DFT results

Task: estimate the HISS result for KCd₂F₅ (100) (Immm) (7.0 Å thick film).
Answer: ionization energy 9.03 eV

Task: estimate the DFT-HSE06 result for a 2D sheet of V₂MnBr₆ (C2/m) (2-layer stack) (remark: not the ground state).
Answer: ionization energy 6.37 eV